an isolated pair of neutral Ga and Cd atoms, lowest electronic state found, classical scattering by the repulsive part of the potential, by centre-of-mass energy; scalar-relativistic Hartree-Fock (remark: not checked against measurements); σ_MT(E = 100 eV): 4.47 Å²; σ_MT(E = 300 eV): 2.88 Å²; σ_MT(E = 1000 eV): 1.55 Å²; σ_MT(E = 3000 eV): 0.822 Å²
wurtzite AlN (P63mc), N on Al's site, charge -3, spin 1/2, about C1 symmetry, nucleus: N with 1 N at 1.34 Å and 2 Al at 1.79 to 1.97 Å, part of the defect and with the most spin; PBEsol on HSE06 geometries; ¹⁴N Fermi contact hyperfine constant: 15.5 MHz; ¹⁴N anisotropic hyperfine constant b (A∥ = a + 2b): 20.9 MHz; ¹⁴N nuclear quadrupole coupling constant: -4.20 MHz; N↑ − N↓ in the atom's Voronoi cell: 0.404 electrons